## CdPSb (space group I212121, No. 24)
HSE06+D3 results
average volume per atom: 24.7 Å^3/atom